[HSE06] CaPb3Ge2O8 (space group #5): electron band mass = 1.21 m₀
[HSE06] SrMg2Sb2O8 (space group #147): electron band mass = 0.47 m₀
[PBEsol] HgZn4S5 (space group #82): electron band mass = 0.14 m₀
[r²SCAN] YScO4 (space group #8), ε_biax = +1% in the (001) plane, all other strains zero (remark: doubtful): electron band mass = 4.20 m₀
[optB88-vdW] Zn2InPN4 (space group #82): electron band mass = 0.23 m₀
[GLLB-SC] V2MoO8 (space group Cmm2), +1.5% uniaxial strain along [100], other dimensions held: electron band mass = 1.10 m₀
[vdW-DF-C09] AgAlGeS4 (space group #82), uniaxial [001] strain of -1% (remark: doubtful): electron band mass = 0.90 m₀
[r²SCAN] Y3AlO6 (space group R3), at 6 GPa: electron band mass = 0.69 m₀
[BLYP] zinc(II) oxide (space group #156), (0001) plane strained biaxially by +2.4%: electron band mass = 0.14 m₀; vs experimental value: unstrained ZnO (phase not stated): electron mass 0.24 m_e (single crystal, bare mass, magnetic field perpendicular to c, cyclotron resonance)
[vdW-DF3-opt1] KGaSe2 (space group #122): electron band mass = 0.26 m₀
[PBEsol] Zn3SSeTe (space group #44), uniaxial [010] strain of -1.5%: electron band mass = 0.11 m₀
[rev-vdW-DF2+U] Rb2Na2Li2SbP (space group #6): electron band mass = 0.16 m₀
[TPSS] K2HgGeSe4 (space group #121): electron band mass = 0.44 m₀
[PBEsol] Sr2CN2H2 (space group #164): electron band mass = 0.82 m₀
[r²SCAN] MgZnSn2P4O16 (space group #12), (001) plane strained biaxially by -1.5%: electron band mass = 0.50 m₀
[r²SCAN] Sr2BaAsPO8 (space group #160): electron band mass = 0.49 m₀